Calculated properties

r2SCAN run on monoclinic Mo2N4Zr (Cc, #9) finished: E_form = -1.1 eV/atom
PBEsol run on cubic AlTb3 (Pm-3m, #221) finished: E_form = -0.2 eV/atom
r²SCAN+rVV10 run on rhombohedral BiSbSeTe2 (R3m, #160) finished: E_form = -0.2 eV/atom
r2SCAN run on cubic Ag2PPd6 (Fm-3m, #225) finished: E_form = -0.3 eV/atom
rev-vdW-DF2 run on rhombohedral BrC3In (R-3m, #166) finished: E_form = -0.2 eV/atom
r2SCAN run on hexagonal B4ScTi (P6/mmm, #191) finished: E_form = -1.0 eV/atom
r2SCAN run on trigonal Au2NaSb2Sr (P-3m1, #164) finished: E_form = -0.7 eV/atom
HSE06 run on triclinic AgCa2O3 (P-1, #2) finished: E_form = -2.0 eV/atom
r²SCAN+U run on triclinic Au6Ni3O14 (P1, #1) finished: E_form = -0.3 eV/atom
r2SCAN run on tetragonal AgHgPd2 (P4/mmm, #123) finished: E_form = -0.2 eV/atom
r²SCAN+U+rVV10 run on cubic GeNi6O8 (Fm-3m, #225) finished: E_form = -1.4 eV/atom
PBE0 run on cubic LuO6PaRa2 (Fm-3m, #225) finished: E_form = -3.4 eV/atom